Simulation summary

NaAgI6 (space group P-1) (+1.5% biaxial strain in the (001) plane, other dimensions held) was studied in DFT (r2SCAN), where its CBM effective mass equals 1.15 m₀.
tetragonal Ba5Bi2OSe (space group P4/mmm) was studied in SG4, where its CBM effective mass equals 0.15 m₀.
tetragonal La5AgSe8 (space group I-4) was studied in DFT (PBEsol), where its CBM effective mass equals 0.66 m₀.
A freestanding sheet of ordered SnSe0.75Te0.25 (constrained to the Ge4Se3Te lattice) was studied in DFT (LDA) (remark: doubtful: the gap is so narrow that the bands may be inverted), where its CBM effective mass equals 0.40 m₀.
Within DFT (PBEsol), CuAgC4N6 (space group Amm2) (+2% biaxial strain in the (001) plane, other dimensions held) is found to have a CBM effective mass of 0.39 m₀.
Within GLLB-SC, Ga2Si2O7 (space group C2/m) (remark: doubtful: the differences between the cells may be largely numerical noise or rounding) is found to have a CBM effective mass of 0.43 m₀.
hexagonal LiAlC (space group P6_3/mmc) was studied in DFT (PBEsol), where its CBM effective mass equals 0.32 m₀.
Within DFT (PBEsol), monoclinic Na4HClBr2 (space group P2/m) is found to have a CBM effective mass of 0.57 m₀.
Within DFT (PBEsol), PbZrO3 (space group Amm2) is found to have a CBM effective mass of 0.34 m₀.
Within GLLB-SC, hexagonal Ga4SiC4 (space group P6_3mc) (+1.5% isotropic strain within the (0001) plane) is found to have a CBM effective mass of 0.27 m₀.
Within DFT (PBEsol), cubic AgTaO3 (constrained to the KTaO3 lattice) is found to have a CBM effective mass of 0.32 m₀.
Within BLYP, PbHg3S4 (space group P-43m) is found to have a CBM effective mass of 0.65 m₀.
trigonal Ba3P2O2Se6 (space group P-3m1) (constrained to the Ba3P2O2S6 lattice) was studied in DFT (PBEsol), where its CBM effective mass equals 0.27 m₀.
Within DFT (r2SCAN), Ag2InBiI6 (space group R3) (on the lattice of K2InBiI6) is found to have a CBM effective mass of 0.50 m₀.
hexagonal NaNbS2 (space group P-6m2) (-3% isotropic strain within the (0001) plane) was studied in DFT (r2SCAN), where its CBM effective mass equals 0.49 m₀.
Within DFT (PBEsol), orthorhombic Sb3NbO7 (space group C222_1) is found to have a CBM effective mass of 0.56 m₀.